DFT results

Compound	Symmetry	System	Functional	Remark	Result
bare TiN(100) surface	-	reaction MoCl5 → MoCl5* (between the inhibitors) at a full inhibitor layer of methanethiol (bound by MeSH → CH3S* + ½ H2; 6.2 per nm²), lateral cell area 1.78 nm², under 10 Pa of gas	transition-state theory on r2SCAN+rVV10	not checked against measurements; from a constrained structure, not a true saddle; its electronic state is in doubt; the adsorbed precursor is ionized, so this holds only at about one per cell; the product can fall back, so it assumes a further step that takes 1 s; the top may be a constrained point on the way into the layer; with estimated vibrations	log10(r$_{net}$ / s⁻¹) per site at 250 °C, competing reactions neglected 4.1; log10(r$_{net}$ / s⁻¹) per site at 400 °C, competing reactions neglected 3.7; log10(r$_{net}$ / s⁻¹) per site at 550 °C, competing reactions neglected 0.5
Al(N(CH$_{3}$)$_{2}$)2Cl* → Al(N(CH$_{3}$)$_{2}$)Cl* + N(CH$_{3}$)$_{2}$* on the Al-terminated Al$_{3}$Ti(110) surface	-	-	rev-vdW-DF2	-	breaking Al-N bond distance at the TS 2.83 Å; absolute value of the transition-state imaginary frequency, frozen slab 163 cm⁻¹; Q$_{ads}$^TS (Bader, net) -1.39 e; change in forward activation energy on including zero-point energy -0.04 eV
S substitutional at the Zr site of freestanding single-layer 1T-ZrS$_{2}$	-	-	rev-vdW-DF2	not checked against measurements	formation energy when neutral (from α-S and hcp Zr) 6.19 eV; formation energy of the neutral defect under Zr-rich conditions 8.54 eV; formation energy of the neutral defect under S-rich conditions 1.49 eV
SiH2(NEt2)2 adsorbed on dried amorphous SiO2, with strained, exposed Si and 1.4 free OH per nm²	-	coverage 0.69 per nm², reacted: split into SiC4H12N (on O) and C4H10N (on Si), 1 Si-N bond opened	rev-vdW-DF2//r2SCAN+rVV10	the same calculation in r2SCAN+rVV10 missed its lab check; one small patch, and a learned potential made the glass; the surface is metastable, as it has a lower form; other products may be lower	adsorption energy with surface reaction, referenced to the gas-phase molecule (exothermic negative) -3.46 eV
gas-phase reaction GaI3 + H2S → GaI2(SH) + HI	-	-	transition-state theory on ωB97M-V//PBE0-D3(BJ)	not checked against measurements; the barrier from the reactants' complex may be much higher	log10 k$_{eff}$ (s⁻¹) per molecule at 100 Pa co-reactant pressure and 200 °C -1.8; log10 k$_{eff}$ (s⁻¹) per molecule at 100 Pa co-reactant pressure and 300 °C -1.0; log10 k$_{eff}$ (s⁻¹) per molecule at 100 Pa co-reactant pressure and 400 °C -0.5
[Ru(C$_{2}$H$_{4}$NO$_{2}$)(OH)(H$_{2}$O)$_{3}$]⁺(aq)	-	octahedral, doublet, ligand bound by 1 amine N and 1 carboxyl O; ligand, in any protonation state: glycinate	B3LYP-D4/C-PCM with no outer waters	-	Ru–O_carboxyl bond distance 2.002 Å; Ru–N(amine) bond length 2.071 Å; Ru–OH bond length 1.930 Å; distance from Ru to the nearest coordinated water oxygen 2.114 Å; max. ruthenium–water bond length r(Ru–O$_{w}$) 2.161 Å
the aqueous reaction Si(OH)3(CH3) + NH2OH → CH4 + Si(OH)3(ONH2)	-	undissociated molecules at 1 mol/L in pure water, no explicit solvent	r2SCAN-D4/SMD//B3LYP-D4	checked against only a few measurements	Gibbs free energy of reaction at 25 °C -89.8 kJ/mol
Ga$_{0.75}$Sc$_{0.25}$N:Lu (8.33 cat%), layered hexagonal structure with the layers fixed flat	-	0 GPa, Ga$_{32}$Sc$_{12}$Lu$_{4}$N$_{48}$ quasirandom supercell, single configuration	r²SCAN	not checked against measurements	lattice parameter a 3.468 Å; c-axis length 4.608 Å
gas-phase reaction GeH2Et2 → GeHEt2 + H	-	-	a collision-limit estimate on ωB97M(2)//PBE0-D3(BJ)	not checked against measurements	upper-bound log10 k(p→∞) at 200 °C, with k in s⁻¹ -22.4; upper-bound log10 k(p→∞) at 300 °C, with k in s⁻¹ -15.5; upper-bound log10 k(p→∞) at 400 °C, with k in s⁻¹ -10.6
an extra Ir atom in amorphous Si3N4	-	charge 0, mean over cells	HSE06 on r2SCAN geometries	not checked against measurements; a learned potential made the glass; the guest binds to a flaw of the glass in some cells	barrier to diffuse 10 Å from its lowest-energy site 3.88 eV
SiI2 adsorbed on Si-terminated tetragonal MoSi2(112)	-	-	detailed balance with unit sticking on optB88-vdW//rev-vdW-DF2	the same calculation in rev-vdW-DF2 missed its lab check on binding energies; a pose with a barely broken bond is lower; some starts fell apart, so it may be short-lived	log₁₀ of the desorption rate coefficient in s⁻¹ at 200 °C -6.8; log₁₀ of the desorption rate coefficient in s⁻¹ at 300 °C -2.6; log₁₀ of the desorption rate coefficient in s⁻¹ at 400 °C 0.3
ZrRuSi	P$\bar{6}$2m	at the r2SCAN equilibrium geometry	HSE06 + Boltzmann transport with a constant mean free path	not checked against measurements	relative resistivity change in a transverse magnetic field (orbital effect, averaged over three axes, B times mean free path of 100 T nm) 1.7 %; relative resistivity change in a transverse magnetic field (orbital effect, averaged over three axes, B times mean free path of 1000 T nm) 57 %; longitudinal Lorentz-force magnetoresistance Δρ/ρ$_{0}$ (three-axis mean, B × mean free path = 100 T nm) 0.66 %; longitudinal Lorentz-force magnetoresistance Δρ/ρ$_{0}$ (three-axis mean, B × mean free path = 1000 T nm) 13 %
polar orthorhombic (Pca21) Hf0.5Zr0.5O2 with Al on 6.25% of the cation sites, compensating vacancies on 1.56% of the O sites and uncompensated vacancies on 3.12% of the O sites	-	stress-free, one quasi-random Hf15Zr15Al2O61 cell, single domain, axis 1 the long one and 3 along the polarization as counted from fluorite	PBEsol	not checked against measurements	d33,f piezo coefficient of a clamped thin film (c-axis direction) -3.83 pm/V
low-density amorphous structure of InGaZnO$_{4}$ at 4.75 grams per cubic centimetre	-	H atom (of a hydroxyl; nearest O at 0.983 and 1.90 Å; its O has Ga at 1.85 Å (which has 4 O), In at 2.22 Å (5 O)) at interstitial H (charge -1; as a hydroxyl; nearest metals Ga at 2.3 Å, In at 2.6 Å, Zn at 3.0 Å, Ga at 3.1 Å and In at 3.1 Å)	r²SCAN	such values missed their lab check, which had only other elements; a learned potential made the glass; metals trap two of the electrons, and in HSE06 such forms are almost never as stable as charge +1	²H QCC (C_Q) 0.240 MHz; η$_{Q}$ 0.10
gaseous SiHBrI2	-	name: bromodiiodosilane	CCSD(T)//ωB97X-D3(BJ)	-	VIE 9.65 eV
isolated neutral Ca–Fe atom pair	-	putative electronic ground state	scalar-relativistic r2SCAN	-	ΔE from the lowest to the next-lowest electronic configuration found at R = 1.8 Å 0.45 eV; ΔE from the lowest to the next-lowest electronic configuration found at R = 2 Å 0.12 eV; ΔE from the lowest to the next-lowest electronic configuration found at R = 2.2 Å 0.14 eV